Computed values

At the HSE06 level, a Ga dangling bond (backed by three N) after F addition, near the SiO2/GaN(1-100) interface (0.6 Å deep in GaN, measured from interface 1) (remark: one site in one model; the site was built around H, so may be tight; a lower structure may be missing; not checked against measurements) shows a fluorine binding energy relative to the interstitial 5.2 Å inside GaN, with the Fermi level at the valence band maximum of GaN (positive if bound) of 3.34 eV, an E_b (positive = bound) vs. F_i at 5.2 Å depth in GaN, E_F = (E_V + E_C)/2 of GaN of 3.34 eV and an E_b (positive = bound) vs. F_i at 5.2 Å depth in GaN, E_F = E_CBM of GaN of 2.98 eV.

At the optB86b-vdW level, an antiparallel bilayer of CdI2-type ZnBr2 on SnSe2 in AbC CbA stacking (stacking notation starts at the bottom, capitals mark anions, common in-plane lattice imposed on the layers) (remark: not checked against measurements; sensitive to the choice of valence shells) shows a relative energy ΔE (reference: AbC AcB stacking) of 68.04 meV per unit cell and an interlayer distance between facing atomic planes of 3.816 Å.

At the r²SCAN+rVV10 level, an F atom (in CF; bonded to C) of reacted CF2 (split into CHFO (with OH from the slab, with no bond to the surface) and F (on Mg)) on hydroxylated (111) surface of MgO with a bridging OH coverage of 13.1 nm⁻² (θ = 1.09 nm⁻²) (remark: other products may be lower) shows an interatomic distance between bonded F and C atoms of 1.34 Å and a height relative to the topmost heavy atom of the surface before adsorption of 4.0 Å.

According to DD-PBE0, an O vacancy holding one H in amorphous Sn-Zn oxide (Sn:Zn = 2:1) (remark: a learned potential made the glass; not checked against measurements) has a site-to-site variation (standard deviation) of the lowest single-step migration energy, H moving among metals at charge +1 of 0.38 eV.

According to PBEsol ΔSCF on r²SCAN+rVV10 geometries, a surface Ru atom (bonded to 2 H and 9 Ru, and to C of the adsorbate; 0.1 Å above the adsorbate-free surface's top heavy atom) beside intact adsorbed C2H2 on Ru(0001), with a full layer of H in fcc hollows (coverage 0.99 per nm²) (remark: at best metastable, as a reacted form is lower; a bond of the surface opens) has a BE(Ru 3d5/2) relative to the Fermi edge with single-line experimental calibration of 279.96 eV and a Ru 3d5/2 core-level shift with respect to the substrate line of -0.03 eV.

According to ωB97M-V/C-PCM//B3LYP-D4, hydrolytic Ta–N bond scission by H2O in aqueous solution (oxidised tantalum nitride surface modelled as a TaO(OH)2-NHTaO(OH)2 cluster) (extra explicit H2O: 3, medium: pure water, reaction: hydrolysis) (remark: this method missed its lab check; the change with temperature is unreliable; the metal has fewer neighbors than in many solids, so may react far more easily than its film; the metal may hold too few waters; ωB97M-V's barriers on metals are below measured ones; forms with a further bridge, which can be much lower, were left out) has a log10 k (Eyring, per bond, k in s⁻¹, 80 °C, pure water) of 4.7 and a log10 k (Eyring, per bond, k in s⁻¹, 160 °C, pure water) of 6.3.

According to LAK on r²SCAN geometries, Se-doped BAs (F-43m, 5.7×10²⁰ cm⁻³, 1.56% of As sites substituted) (regularly spaced neutral dopants, constrained to the pristine r2SCAN cell, no SO coupling) (remark: the same calculation in HSE06 missed its lab check) has a calculated band gap change of the undoped host at the same electron concentration in a jellium background of -0.004 eV, an optical effective mass of the undoped host with the same number of electrons added in a jellium background of 0.335 m₀ and an unscreened ħω_p (undoped host, same electron count, jellium background) of 1.53 eV.

According to ωB97M-V//ωB97X-D3(BJ), the gas-phase ligand exchange MoH3Cl2 + BH3 → MoH4Cl + BH2Cl (remark: not checked against measurements) has an enthalpy change of the reaction at 298 K of 52.6 kJ/mol, a ΔG of reaction at 100 °C and 1 bar of 47.0 kJ/mol, a ΔG of reaction at 200 °C and 1 bar of 45.4 kJ/mol, a ΔG of reaction at 300 °C and 1 bar of 43.7 kJ/mol and a ΔG of reaction at 400 °C and 1 bar of 42.0 kJ/mol.

At the r²SCAN+rVV10 level, a Si dangling bond (backed by three Si, a centre of the Pb family) near the interface of SiO2 on Si0.75Ge0.25(110) strained to Si (0.9 Å into the Si0.75Ge0.25 from interface 1, total charge 0, reaction: Si• + HF → Si-F + H) (remark: one path at one site in one model; not checked against measurements) shows a ΔE(∞), reactants and products each at infinite separation of 0.18 eV.

According to r²SCAN+rVV10, a wurtzite AlN(0001) capacitor with short-circuited Pt(111) electrodes (8 cation planes thick, fcc Pt strained to fit the film, abrupt single-domain model, with 1 N added for each outermost cation at its top interface, polarized toward the top interface, at the interface that the polarization points toward) (remark: not checked against measurements; an electrode reconstructed) has an areal density of N-N bonds of 4.0 per nm², a shortest length of N-N bonds of 1.30 Å and a mean length of N-N bonds of 1.30 Å.

At the r²SCAN molecular dynamics level, the recoil ejection of MoS from the surface of surface obtained by adding 4.8 S atoms per nm² to bare Mo(110) (outward-normal kick to the whole MoS group incl. shared ligands, 10 Mo-Mo, 1 Mo-S and 2 S-Mo bonds to the surface, Mo 1.74 Å below the highest atom, 0.84 nm² cell, 0 K, single trajectory at 11.47 eV recoil) shows a potential energy change at 13.99 fs of 1.64 eV, a potential energy change at 27.81 fs of 3.26 eV, a potential energy change at 42.6 fs of 4.70 eV, a potential energy change at 59.45 fs of 5.81 eV, a potential energy change at 79.73 fs of 7.30 eV and a potential energy change at 105.84 fs of 8.24 eV.

At the r²SCAN+rVV10 level, a surface O atom (bonded to H and 2 Al, and to Al of the adsorbate; donating an H bond to O; 0.1 Å above the adsorbate-free surface's top heavy atom) beside the adsorbed product of the step O-AlEt2* + H2O2 → O-AlEt(OEt)* + H2O (earlier: AlEt3 monomer binds at O-H and loses Et as C2H6) on hydroxylated α-Al2O3(0001) surface with 15.3 bridging OH groups per nm² (θ = 0.73 nm⁻²) (remark: the product may have lower forms) shows an interatomic distance between bonded O and H atoms of 1.00 Å, a minimum O–Al bond length of 1.89 Å, a maximum bond distance r_max(O–Al) of 2.22 Å, an oxygen–aluminum bond distance to the adsorbate of 1.86 Å and a hydrogen-bond distance from the donated H to the O acceptor of 1.78 Å.

At the r2SCAN level, Y on the Hf site complexed with Sc on the Hf site in monoclinic hafnia (charge 0, atom: O with 1 O at 1.49 Å, 1 Sc at 2.11 Å and 1 Hf at 2.21 Å, 2.1 Å from the defect) shows a ground-state q_Bader(O) of -0.71 e and a Δq_Bader(O) relative to the pristine bulk of 0.58 e.

At the CCSD(T)//ωB97X-D3(BJ) level, the gas-phase silylation WO2Cl2 + SiHCl3 → WO2(SiCl3)Cl + HCl (remark: not checked against measurements; its basis overbinds saddles with such heavy atoms, so the barrier is probably too low) shows an activation enthalpy at 298 K relative to the separated reactants on the singlet surface of 180.8 kJ/mol.

At the DD-PBE0 on HSE06 geometries level, a vacancy on the O sublattice complexed with N on the O site in rutile germania [P4_2/mnm, tetragonal] (charge 0, spin 1/2, about C2v symmetry, nucleus: Ge with 5 O at 1.83 to 1.87 Å, with the most spin) (remark: this charge is never the stable one; the isotropic part lacks core polarization) shows a ⁷³Ge isotropic HF parameter a of -148 MHz and a ⁷³Ge dipolar hyperfine constant T (A∥ = a_iso + 2T) of -5.18 MHz.

At the r²SCAN on HSE06 geometries level, a vacancy on the Ga sublattice complexed with an As antisite on the Ga site in zinc blende gallium arsenide [F-43m, cubic] (charge 0, spin 1/2, about C1 symmetry, nucleus: As with 4 Ga at 2.46 to 2.48 Å, 4.06 Å from the atom with the most spin) (remark: probably depends on the cell's size) shows a ⁷⁵As nuclear quadrupole coupling constant of 20.8 MHz and a Voronoi spin population of the atom of 0.042 electrons.

According to r²SCAN+rVV10, the etch step (*N)3SiF + HF(g) → (*N)2SiF2 + *NH (HF breaking the Si-N back bond, with a neighbouring group of the surface as the proton's relay) on β-phase Si3N4 (10-10) surface functionalized with NH2 at 4.5 groups/nm² and NH at 4.5 groups/nm² (periodic slab with a lateral area of 1.32 nm²) has a ΔZPE‡ (relative to the adsorbed state) of -0.06 eV, a ZPE(TS) − ZPE(separated reactants) of -0.01 eV, a zero-point energy correction to the adsorption energy prior to reaction of 0.06 eV and a zero-point energy correction to the reaction energy relative to the separated reactants of 0.12 eV.

According to r²SCAN ΔSCF on r²SCAN+rVV10 geometries, a surface O atom (bonded to 2 Zn, and to Ga of the adsorbate; 0.2 Å above the adsorbate-free surface's top heavy atom) beside the adsorbed product of the step O-GaMe2* + H2O → O-GaMe(OH)* + CH4 (earlier: GaMe3 binds at O-H and loses Me as CH4) on (0001)-oriented wurtzite-phase ZnO, surface-hydroxylated to 5.6 bridging OH groups/nm² (θ = 0.92 nm⁻²) (remark: its lab check passed, but had no case like this; the slab has an unscreened polarization field; the slab's own field lowers the top's lines by roughly 0.2 eV against the substrate's; the product may have lower forms) has an O 1s core-level binding energy (CLBE, from the surface's pre-adsorption vacuum level, aligned to one measured peak) of 532.56 eV, an O 1s core-level shift with respect to the substrate line of -0.72 eV and an initial-state term of ΔE_B(O 1s) relative to the substrate line of -0.93 eV.

According to ωB97M-V/SMD//B3LYP-D4 with 12 explicit outer waters, Y(C2HO4)(H2O)6²⁺ (aq) (square antiprismatic, singlet, ligand bound by 2 carboxyl O, protonated at carboxyl O; ligand, in any protonation state: oxalate) has a total intrinsic atomic orbital (IAO) charge on the outer waters of 0.61 e.

According to harmonic transition-state theory on rev-vdW-DF2, the reaction Rh(C2H4)2(Cp)* → Rh(cyclo[CCHCHCHCH])(C2H4)2* + H* on Rh(111) precovered with 7.6 CO per nm² (simulation cell of 1.57 nm² in the surface plane) (remark: this method missed its lab check on clean surfaces' barriers; may be too fast, as any rise to the separated fragments isn't counted) has a log10 k_f(200 °C) in s⁻¹ of 4.6, a log10 k_f(300 °C) in s⁻¹ of 6.2 and a log10 k_f(400 °C) in s⁻¹ of 7.2.

According to LAK on r²SCAN geometries, a Ga atom (bonded to 4 O and 1 H; to 4 O without the defect; 1.72 Å from the defect) at interstitial H (charge -1; as H on metal; nearest metals Zn at 1.6 Å, Ga at 1.7 Å, Ga at 3.1 Å, Zn at 3.2 Å and Zn at 3.4 Å) in amorphous Ga-Zn oxide (Ga:Zn = 1:5) (remark: such values missed their lab check; a learned potential made the glass; usually not the lowest form at this charge) has a nuclear quadrupole coupling constant C_Q of ⁷¹Ga of 8.6 MHz.

According to r2SCAN, a Ga vacancy near the interface between HfO2 and GaN(0001) (1.6 Å into the GaN from interface 2 (N-face (000-1) GaN against HfO2), site bonded to 4 N) (remark: one site in one model; one charge is only metastable; includes a wider rearrangement of the stack; not converged with the cell's size; the same calculation in HSE06 missed its lab check) has a thermodynamic charge-state transition energy (-1/-2) from the valence band top of GaN of 2.42 eV.

According to HSE06 on r²SCAN geometries, a Zn atom (bonded to 4 O; 3.97 Å from the defect) at an O vacancy holding one H (charge +1; as H on metal; the missing O was bonded to 2 In and 2 Zn; nearest metals Zn at 1.9 Å, Zn at 1.9 Å, In at 2.1 Å, In at 2.5 Å and Zn at 3.7 Å) in amorphous mixed oxide of indium, gallium and zinc in the atomic proportions 3:1:1 (remark: such values missed their lab check; a learned potential made the glass) has a zinc-67 quadrupolar coupling C_Q of 19.3 MHz.

At the HSE06 on r²SCAN geometries level, interstitial Ta at the Frank partial of vacancy type in cubic silicon (Si) [Fd-3m, cubic] (Burgers vector 1/3⟨111⟩, line along ⟨110⟩, fault plane (111), core structure: 5/7 ring, with every atom fourfold, one defect per 15.4 Å of line) (remark: the same calculation in r2SCAN missed its lab check) shows an E_b to the dislocation (E_b > 0 attractive), E_F − E_VBM = 0.17 eV of 1.49 eV and an E_b to the dislocation (E_b > 0 attractive), E_F − E_VBM = 0.92 eV of 2.03 eV.

At the r2SCAN level, a H interstitial complexed with Be on the B site in cubic boron arsenide (charge 0, Cs symmetry, local vibrational mode: the 4th highest of 5, a bend or wag of H across its bonds to Be and As, in a phonon gap) (remark: its lab check passed, but had no case like this) shows a harmonic frequency shift on replacing the defect's hydrogen with deuterium of -132.6 cm^-1 and a harmonic H/D frequency ratio with the defect's H replaced by D of 1.362.

At the PBEsol + Landauer transport level, the Σ7 (321) symmetric tilt boundary about [-111] in CsCl-type RuAl with tungsten in place of aluminum (1.0 at/nm² of solute) (remark: the same calculation in r2SCAN missed its lab check on pure metals' clean boundaries; the solute hardly binds there; the solute's site lies off the boundary plane; may not be converged) shows a solute-induced increase in specific grain boundary resistance of 0.24 fΩ m², an area-normalized resistance of 1.31 fΩ m², a ⟨R⟩, average electron reflection probability of 64.1 % and a Landauer conductance divided by cross-sectional area of 0.4907 ×10¹⁵ S/m².

According to optB88-vdW//rev-vdW-DF2, MoI4* → MoI3* + I* on the Mo/N-terminated β-Mo2N(001) surface (remark: the same calculation in rev-vdW-DF2 missed its lab check; the program warned about an electronic state; it probably has a faster way to split; no saddle, as the path falls straight to the products; a reactant or product has no intact minimum; further bonds break past the saddle) has a highest energy on the proposed pathway, relative to the vapour-phase reactant of -6.38 eV.

At the r²SCAN + harmonic transition-state theory level, a threefold-coordinated Ge with a dangling bond, bonded to two Ge and one Si, near the interface of SiO2 on strain-relaxed Si0.25Ge0.75(001) (0.5 Å into the Si0.25Ge0.75 from interface 2, total charge 0, reaction: Ge• + HCl → Ge-Cl + H) (remark: one path at one site in one model; the released atom ends up bonded, not free; more than one step, with one saddle converged; only H's modes are counted; no tunnelling; not checked against measurements) shows a factor by which the reverse reaction is faster with hydrogen than with deuterium at 125 °C of 2.4 and a factor by which the reverse reaction is faster with hydrogen than with deuterium at 400 °C of 1.8.

At the rev-vdW-DF2 level, subsurface interstitial H under the W(100) surface (1.2 H atoms/nm², most stable site 2.15 to 4.3 Å deep) (remark: this method missed its lab check on pure metals) shows an energy relative to adsorbed H of 1.71 eV.

At the PBEsol level, the band of the O-H stretch of weakly hydrogen-bonded OH bonded to Si (the lower in wavenumber of 2 such; 2 modes per cell) at the reacting site before the step O-H* + SiMe3(OEt) → O-SiMe2(OEt)* + CH4 on Q³ α-cristobalite SiO2(101) surface (4.9 SiOH nm⁻²) (lateral cell size 1.6 nm²) (remark: not checked against measurements; rough, from few k-points) shows an in-plane infrared intensity I_x + I_y per cell of 1100 km/mol.

At the HSE06 level, Be on the Si site complexed with As on the Si site in 4H-silicon carbide [P6_3mc, hexagonal] (ground-state configuration in each charge state) (remark: not checked against measurements) shows a change in defect formation energy at -1.5% volumetric strain under hydrostatic deformation, charge state 0 of 28 meV, a change in defect formation energy at +1.5% volumetric strain under hydrostatic deformation, charge state 0 of -34 meV, a change in defect formation energy at -2% biaxial strain in the (001) plane for charge state 0 of 5 meV, a change in defect formation energy at +2% biaxial strain in the (001) plane for charge state 0 of -96 meV, a change in defect formation energy at -1% strain under uniaxial stress along [100] for charge state 0, most favorable orientation of -8 meV and a change in defect formation energy at +1% strain under uniaxial stress along [100] for charge state 0, most favorable orientation of -27 meV.

At the rev-vdW-DF2 on r²SCAN+rVV10 geometries level, one CO2 molecule in amorphous GeSe2 (at one cell's lowest site, centred 3.15 Å from the nearest atom of the undisturbed glass, closest contact C to Se 3.34 Å) (remark: not checked against measurements; a learned potential made the glass) shows an incorporation energy relative to the isolated gas species (negative if bound) of -0.33 eV.